Simulation summary

## wurtzite GaN (space group P63mc, No. 186), substitutional chromium on the gallium site, charge 0, spin 3/2, about C1 symmetry, nucleus: Ga with 4 N at 1.95 to 1.96 Å, 3.2 Å from the atom with the most spin, mean of 2 alike
r²SCAN on HSE06 geometries results
⁶⁹Ga quadrupolar coupling constant C_Q: 2.89 MHz
spin density integrated over the atom's Voronoi cell: 0.010 electrons